Calculated properties

LaAgOTe (P4/nmm) was studied in DFT-r2SCAN, where its lattice contribution to the thermal conductivity at 300 K, maximized over direction (Boltzmann equation, r2SCAN functional) equals 1.73 W m⁻¹ K⁻¹.

Within DFT-r2SCAN, CrPd4 (I4/m) is found to have a spin polarization P of the electric current (P < 0 for minority spin) of 0.00 %, a smallest principal value of the plasma frequency tensor of 3.93 eV, a max. eigenvalue of the ω_p tensor of 4.18 eV, a ρ × λ of 10.9 10⁻¹⁶ Ω m², a resistivity × electron MFP, best axis of 9.3 10⁻¹⁶ Ω m² and a worst-axis ρλ product of 11.9 10⁻¹⁶ Ω m².

copper aluminum telluride (I-42d) was studied in PBEsol, with HSE06's band energies, where its product of the hole mobility and the 3/2 power of the relative DOS effective mass equals 120 cm² V⁻¹ s⁻¹ and its in-plane hole mobility (ab plane of a tetragonal, trigonal or hexagonal crystal) equals 310 cm² V⁻¹ s⁻¹.

CaPdBi2 (P4/nmm) was studied in r2SCAN, with independent particles, where its film extinction coefficient at 248 nm equals 1.90 and its film refractive index at 248 nm equals 1.57.

Within DFT-PBEsol, chalcopyrite zinc silicon arsenide (I-42d) (temperature: 300, grain: 20) is found to have a lattice thermal conductivity κ_l parallel to c at T = 300 K from Boltzmann transport calculations with the PBEsol functional of 17.44 W m⁻¹ K⁻¹. Measurements on it find a thermal conductivity of 0.14 W/(cm K) (300 K).

disilicon dinitride oxide (Cmc21) was studied in DFT-HSE06, where its calculated band-gap energy equals 6.6 eV.

Within r2SCAN+rVV10, Sr5Bi3N (I4/mcm) is found to have a mean atomic volume of 33 Å3/atom.

CrB-type vanadium monoboride (Cmcm) was studied in DFT-PBEsol, where its ρ(300 K) for 8 nm × 8 nm wire equals 20.4 uOhm cm.

SrAg12 (I4/mmm) was studied in DFT-r2SCAN, where its bulk modulus equals 83 GPa.

L12 TaRh3 (Pm-3m) was studied in DFT-r2SCAN, where its theoretical density equals 14.10 g/cm^3, its energy relative to competing phases equals -104 meV per atom, its crystal binding energy relative to isolated atoms equals 6.72 eV atom⁻¹ and its electronic DOS g(E_F) equals 0.47 per eV per atom.

Within DFT-r2SCAN, Sr2Ca(BO3)2(20-1) surface (C2/c) is found to have a γ_surf of 0.7 J/m^2.

Within r2SCANh, of the electrons alone, at long wavelengths, mercury(II) tungstate (C2/c) is found to have a birefringence δ of 0.246 and a n of 2.105.

Zn3BeSe4 (I-42m) (bands: hse06, direction: fastest, kelvin: 300, field: 100, length: 50) was studied in ensemble Monte Carlo (on r2SCAN's valleys corrected by HSE06), where its electron ⟨v⟩ over the first 50 nm travelled at F = 100 kV/cm equals 2.85 10⁷ cm/s and its longitudinal electron mobility (∥ E, Monte Carlo) equals 670 cm² V⁻¹ s⁻¹.

Within DFT-PBEsol, Zr2SnN(10-10) surface (P63/mmc) is found to have a γ_surf of 1.4 J/m^2.

CaPbTi2O6 (Amm2) was studied in DFT-r2SCAN, where its G-modulus equals 51 GPa and its Young's modulus (Y) equals 130 GPa.

CuGeAsS (Pca21) was studied in r2SCAN+rVV10, where its E_form equals -0.2 eV atom⁻¹.

CdZnSn2Sb4 (I-4) was studied in r2SCAN+rVV10, where its theoretical density equals 5.73 g/cm^3, its energy relative to competing phases equals 4 meV per atom and its crystal binding energy relative to isolated atoms equals 2.70 eV atom⁻¹.

Within DFT-HSE06, LaBi3Te6 (R3m) is found to have a calculated direct gap E_g^dir of 0.99 eV.

Within r2SCAN+rVV10, rubidium pentasulfide (P212121) is found to have a net spin moment of 0.0 μB per atom.

scheelite-type lithium yttrium molybdate(100) surface (I-4) was studied in DFT-r2SCAN, where its γ_surf equals 0.9 J/m^2.

Within revTPSS, Ta5Mn3 (P4/mmm) is found to have a theoretical density of 14.90 g/cm^3 and an electronic DOS g(E_F) of 0.33 per eV per atom.

K2Sb4O11 (C2/m) was studied in r2SCANh (remark: without LO-TO splitting), where its highest-frequency Γ mode without LO–TO splitting equals 872 cm^-1.

Within DFT-r2SCAN, AlThSbO6 (P312) is found to have a r2SCAN phonon thermal conductivity in the a direction at 300 K from Boltzmann transport theory of 11.39 W m⁻¹ K⁻¹, a lattice thermal cond. κ_latt ∥ b (T = 300 K, r2SCAN, Boltzmann eq.) of 11.39 W m⁻¹ K⁻¹, a phonon thermal conductivity along the c axis at 300 K from r2SCAN Boltzmann transport calculations of 11.32 W m⁻¹ K⁻¹, a phonon mean free path at which the normalized cumulative κ_L reaches 0.5 (BTE with r2SCAN, T = 300 K) of 51.6 nm, an average LTC at 300 K excluding isotope scattering, from r2SCAN Boltzmann transport calculations of 11.39 W m⁻¹ K⁻¹ and a proportion of heat-carrying phonon scattering due to four-phonon interactions in an r2SCAN BTE calculation at 300 K of 2.6 %.

Within r2SCAN+rVV10, Sm3TaO7 (C2221) is found to have a theoretical density of 8.04 g/cm^3 and an energy relative to competing phases of -31 meV per atom.

NbV2C (C2/m) was studied in G0W0@r2SCAN, where its G0W0 electron lifetime at 2 eV equals 5.8 fs, its electron inelastic mean free path λ at 2 eV in the G0W0 approximation equals 1.7 nm, its electron inelastic mean free path λ at 5 eV in the G0W0 approximation equals 0.5 nm, its τ_h at 2 eV (G₀W₀) equals 4.0 fs and its inelastic scattering length of holes at 2 eV in the G0W0 approximation equals 1.0 nm.

SbTe2Se6 (P-31m) was studied in r2SCAN+rVV10, from the optical spectrum, where its ω_p,intra equals 2.47 eV.

Within DFT-PBEsol, MoO3 (Pbcn) is found to have a net spin moment of 0.0 μB per atom.

Sc3FeC4 (Immm) was studied in DFT-r2SCAN, where its mean absorption cross section per unit volume of a small sphere in water at wavelengths from 400 to 700 nm equals 14.7 μm² per μm³.

LiHf3Si3(001) surface (C2/m) was studied in DFT-r2SCAN, where its γ_surf equals 1.6 J/m^2.

Ba2Rh2Sn (Immm) was studied in DFT-PBEsol, where its ρ(300 K) for 8 nm × 8 nm wire equals 74.0 uOhm cm.

Within Boltzmann equation in r2SCAN, Cu2AlBSe4 (I-4) is found to have a fractional contribution of intermode tunnelling to κ_ph at T = 300 K from the phonon Boltzmann equation in r2SCAN of 2.58 %, a highest-to-lowest directional ratio of lattice thermal conductivity κ_l at 300 K obtained by solving the BTE with r2SCAN force constants of 1.10, a κ_lat along the lowest-conductivity axis (T = 300 K, r²SCAN) of 4.87 W m⁻¹ K⁻¹, a mean relative phonon linewidth at 300 K (BTE, r2SCAN) of 1.96 % and an average κ_L at 300 K (BTE, r2SCAN) of 5.04 W m⁻¹ K⁻¹.

Within DFT-r2SCAN, zinc silicofluoride (R-3) is found to have a bulk modulus of 39 GPa.